Calculated properties

crystal  case  functional  remark  energy of the crystal that it was cut from relative to the bulk monoclinic (P21/c) phase [meV per cation]
freestanding HfO$_{2}$ membrane with (201) faces and 3 cation layers, derived from the antipolar orthorhombic Pbca polymorph  indexed on a 10.0 × 5.2 × 5.0 Å cell, bare  r2SCAN+rVV10  not checked against measurements  24.0
free-standing ZrO$_{2}$ slab (parent phase: tetragonal P42/nmc, orientation: (112), cation layers: 8)  indexed on a 3.6 × 3.6 × 5.2 Å cell, with 1 × (3 O replaced by 2 N) on each face per 37 Å² cell  PBEsol on r2SCAN+rVV10 geometries  not checked against measurements  78.7
freestanding (110)-oriented Hf$_{0.5}$Zr$_{0.5}$O$_{2}$ thin film 8 cation layers thick, cut from the ferroelectric orthorhombic Pca2_1 phase  polar axis c, Hf and Zr in alternate planes, with 3 × (O replaced by 2 F) on each face per 37 Å² cell  r2SCAN+rVV10  not checked against measurements  39.3